Computed values

formula & method & remark & impurity segregation energy, E(this site) − E(same site type 4.3 Å deep) [eV] \\
\hline
one Ga atom filling a single Ni vacancy 1.4 Å beneath the Al-terminated (100) facet of NiAl & rev-vdW-DF2 & this method missed its lab check on pure metals; run without spin, though it may be magnetic; metastable, as the impurity lies over 1 eV lower away from the site; reference state: run without spin, though it may be magnetic & -0.19 \\